At the r2SCAN+rVV10 level, a tetragonal ScVO4(101)/cubic Na2Se(110) stack shows an interfacial work of separation of 0.760 J/m², a minimum interfacial distance of 2.20 Å and an interface dipole (ID) of -0.102 eV.